Crystal	Space group	Theory	Remark	Result
L21 CrMn$_2$Al	-	PBEsol	doubtful	magnetic moment per atom 0.26 μ_B/atom
InGaAlP3	P3m1	HSE06	-	calculated band gap 1.91 eV